r²SCAN+rVV10 run on CaTe (10-10) (#194) finished: surface energy per unit area = 0.61 J/m²
DFT (r2SCAN) run on Sn₄InTe₂ (0001) (#166) finished: surface energy per unit area = 0.05 J/m²
r²SCAN+rVV10 run on Pb₂Nb₄C₃ (0001) (#164) finished: surface energy per unit area = 0.23 J/m²
DFT (r2SCAN) run on GeSi₄C₅ (310) (#82) finished: surface energy per unit area = 3.37 J/m²
DFT (r2SCAN) run on Al₆Pt₅O₁₂ (11-21) (#189) finished: surface energy per unit area = 1.54 J/m²
r²SCAN+rVV10 run on Pt₆YTb (331) (#225) finished: surface energy per unit area = 2.29 J/m²
r²SCAN+U run on MnMgTeO₆ (0001) (#149), terminated at a different atomic plane (remark: may be polar) finished: surface energy per unit area = 1.66 J/m²
DFT (r2SCAN) run on MAX-phase InZr₂N (10-10) finished: surface energy per unit area = 1.47 J/m²
DFT (r2SCAN) run on Ta₉Hf₇N₂₄ (40-41) (#148) finished: surface energy per unit area = 1.30 J/m²
r²SCAN+rVV10 run on C₃AsN₃F₈ (010) (#15) finished: surface energy per unit area = 0.14 J/m²
DFT (r2SCAN) run on ZnGa5ZrN7 (P21), (301) surface finished: surface energy per unit area = 1.70 J/m²
DFT (r2SCAN) run on Cd₈HgAg₁₅Ge₇BSe₃₂ (001) (#1) finished: surface energy per unit area = 0.25 J/m²